Computed values

- TiSi$_{2}$O$_{6}$ with an amorphous structure, one Xe atom: r2SCAN+rVV10 (remark: not checked against measurements; a learned potential made the glass; in some cells counted from a lower form of the glass) dissolution energy at the most favourable site (referenced to the free gas, negative for binding, 5-cell median) -0.25 eV, dissolution energy at the most favorable site including zero-point energy (referenced to the free gas, negative for binding, median across 5 cells) -0.24 eV
- MgAl$_{2}$O$_{4}$ with an amorphous structure, one H2 molecule: r2SCAN on r2SCAN+rVV10 geometries (remark: not checked against measurements; a learned potential made the glass) dissolution energy at the most favourable site (referenced to the free gas, negative for binding, 5-cell median) 0.24 eV
- La$_{2}$Si$_{2}$O$_{7}$ with an amorphous structure, one N2 molecule: PBE0-D3(BJ) on r2SCAN+rVV10 geometries (remark: not checked against measurements; a learned potential made the glass; in some cells a lower site may be missing) dissolution energy at the most favourable site (referenced to the free gas, negative for binding, 5-cell median) 0.26 eV